DFT results

We ran SOGGA on the (11-20) surface of Mg2CdHgTe4 (P3m1) (6.9 Å film) (remark: doubtful: it includes the strain energy of another functional's geometry) and found that its surface energy per unit area is 0.28 J m⁻². When Ga-site Ge (GeGa) (site 6 of 7) in InGa7P5As3 (Cm, monoclinic) (dopant: Ge, 7.14%) is calculated with r2SCAN, the calculated occupied-unoccupied gap is 0.000 eV.